DFT results

compound & symmetry & case & functional & interfacial work of adhesion to (111)-oriented copper, with both relaxation and energies from an ML potential rather than DFT [J/m^2] \\
\hline
Ir$_{4}$BeZn$_{2}$Ga & No. 123 & partner: Cu(111) & a learned potential, on a structure that it relaxed and DFT didn't & 4.42 \\